Calculated properties

According to BEEF-vdW, hexagonal Zr₃O (space group P6₃22) ((112̄0) biaxial strain, ε_∥ = +3%, ε_⊥ = 0) has an electronic DOS in a window of about ±0.2 eV centered on the Fermi energy of 0.788 states/eV per atom, an E(ε) − E(0) of 27.84 meV/atom and a mean biaxial stress (tension positive) of 7.785 GPa.

At the PBEsol+SOC level, TaWCo6 (space group I4mm) shows an electronic DOS in a window of about ±0.2 eV centered on the Fermi energy of 1.115 states/eV per atom.